DFT results

| Crystal | Symmetry | Method | Remark | Surface formation energy [J m-2] |
|---|---|---|---|---|
| hexagonal K6BeO4(10-10) surface | P6_3mc | r²SCAN+rVV10 | perhaps lowered by a distortion | 0.39 |